1. conversion of adsorbed HCHO to adsorbed HCO plus adsorbed hydrogen on Ru(0001) covered beforehand by 0.6 p-cymene per nm², 1.59 nm² cell, cymene: p-cymene: rev-vdW-DF2 (remark: not checked against measurements; an adsorbed state may be short-lived) surface reaction energy ΔE, each adsorbate in its own cell -0.26 eV
2. theta-Al2O3, pair made of a H interstitial and a H interstitial, charge +1, spin 1/2, about C1 symmetry, nucleus: O with 3 Al at 1.77 to 1.87 Å, 2.19 Å from the atom with the most spin: HSE06 (remark: this charge is never the stable one) smallest-magnitude principal value of the ¹⁷O hyperfine tensor -32.6 MHz, intermediate-magnitude principal value of the ¹⁷O hyperfine tensor -32.7 MHz, ¹⁷O HFC principal value Aii (greatest in magnitude) -56.3 MHz, core correction A1c to the ¹⁷O Fermi-contact hyperfine coupling 5.64 MHz